- rhombohedral CaCdPH in No. 166: AM05 (remark: doubtful: it includes the strain energy of another functional's geometry) energy of formation -0.56 eV/atom
- monoclinic La$_{3}$Lu$_{3}$Bi$_{2}$O$_{6}$ in No. 8: r2SCAN+D3(BJ)-ATM volume 19.8 Å³/atom
- triclinic RbTaSI$_{3}$Cl in No. 1: HSE06 calculated band gap 2.23 eV
- Ni3CuSi2 in P6/mmm: PBEsol elastic constant C33 356.0 GPa, elastic constant C44 79.69 GPa, Drude plasma energy (mean over directions) 5.226 eV, Drude plasma energy (in the basal plane) 3.846 eV, Drude plasma energy (along c) 7.234 eV, resistivity times mean free path, ρλ (mean over directions) 11.31 10⁻¹⁶ Ω m²
- MgZr2Au in P4mm: PET-MAD-S 1.6 (machine-learned potential) shear modulus (Hill average) 30.27 GPa, Young's modulus (Hill average) 80.18 GPa, elastic constant C11 110.5 GPa, elastic constant C12 42.02 GPa, elastic constant C13 71.05 GPa, elastic constant C33 101.4 GPa
- tetragonal SiAs (silicon arsenide) in No. 107: r2SCAN (remark: without LO-TO splitting) top optical phonon 348 cm-1
- BaRh2GeAs in I4mm, +3% biaxial strain in the (001) plane: rev-vdW-DF2 (remark: without LO-TO splitting) top optical phonon 226 cm-1
- ScInZr2C4 in Cmmm: MACE-MPA-0 (machine-learned potential) energy of formation -0.10 eV/atom
- tetragonal CaRh$_{2}$InSi in No. 107, P = 5 GPa: r2SCAN (remark: without LO-TO splitting) top optical phonon 393 cm-1
- Al4N3As in Pmm2: PBEsol volume 12.6 Å³/atom
- rhombohedral KAlS$_{2}$ in No. 166: PET-OMAD-S (machine-learned potential) (remark: without LO-TO splitting) top optical phonon 422 cm-1
- TaW2 in Cmmm: r2SCAN electron-phonon coupling constant λ 0.185, electrons' mean free path at 300 K 23.33 nm
- alpha-lead dioxide in No. 60, uniaxial strain ε = -1% along [100]: HSE12+SOC calculated smallest direct gap 0.838 eV, energy relative to the unstrained cell 0.446 meV/atom, uniaxial stress, positive in tension -1.060 GPa
- Ca2Co2BSi in Immm, -2% biaxial strain in the (100) plane: PET-OMAD-S (machine-learned potential) lowest optical phonon at the zone centre (negative if imaginary) 99.37 cm⁻¹
- cubic ZrIr$_{7}$ in No. 225: PBEsol lowest optical phonon at the zone centre (negative if imaginary) 102.4 cm⁻¹, electron-phonon coupling constant λ 0.382, electrons' mean free path at 300 K 8.733 nm
- tetragonal K$_{3}$NbO$_{4}$ in No. 139: LDA (remark: doubtful: it includes the strain energy of another functional's geometry) energy of formation -2.07 eV/atom